DFT results

single F-for-O substitution in an amorphous oxide with cation composition In:Ga:Zn = 5:1:6, on a host O site, original nearest neighbours Zn (2.02 Å), Zn (2.03 Å), In (2.17 Å) and In (2.19 Å)
functional: DFT-HSE06
remark: a learned potential made the glass; not checked against measurements; one site in one model
Fermi level, counted upwards from the conduction band minimum, at which the ion takes two electrons and parts into a neutral O vacancy and a distant ion (charge +1): 0.91 eV

fluorine-on-oxygen substitutional defect in InGaZnO4 (amorphous, low density, 5.53 g/cm³), O site, original bond lengths 1.90 Å (Ga) and 2.25, 2.25, 2.32 Å (In)
functional: DFT-r2SCAN
remark: a learned potential made the glass; not checked against measurements; one site in one model
Fermi level, counted upwards from the conduction band minimum, at which the ion takes two electrons and parts into a neutral O vacancy and a distant ion (charge +1): -0.05 eV

F on O's site in amorphous In-Ga oxide (In:Ga = 2:1), at an O site originally bonded to Ga at 1.87 Å, Ga at 1.89 Å, In at 2.41 Å, In at 2.47 Å
functional: DFT-r2SCAN
remark: a learned potential made the glass; not checked against measurements; one site in one model; includes a lasting rearrangement of the glass
Fermi level, counted upwards from the conduction band minimum, at which the ion takes two electrons and parts into a neutral O vacancy and a distant ion (charge +1): 1.00 eV

one Cl atom replacing one O atom in amorphous Ga-Zn oxide (Ga:Zn atomic ratio 1:1), on a host O site, original nearest neighbours Ga (1.92 Å), Ga (1.96 Å), Zn (2.00 Å) and Zn (2.21 Å)
functional: DFT-r2SCAN
remark: a learned potential made the glass; not checked against measurements; one site in one model
Fermi level, counted upwards from the conduction band minimum, at which the ion takes two electrons and parts into a neutral O vacancy and a distant ion (charge +1): 0.92 eV